DFT results

Calculations on hexagonal Fe₆Ga₂B in #189 with r2SCAN yield a net magnetic moment μ of 1.67 Bohr magnetons per atom.
Calculations on tetragonal In₄B₄P₂SbAs₅ in #121 with LDA (remark: doubtful: it includes the strain energy of another functional's geometry) yield a ΔE_f of 0.16 eV atom⁻¹.
Calculations on an Ag_Cu center (site 2 of 3) in tetragonal MnPd₄Cu₃ in #123 (1 in every 12 substituted) with r2SCAN (remark: not the ground state) yield a ΔE_sub of 0.34 eV.
Calculations on the (112̄0) surface of rhombohedral ordered Cd₀.₈Zn₀.₂S in #160 (film thickness 8.1 Å) with mBEEF yield a conduction band minimum below the vacuum level of 4.09 eV.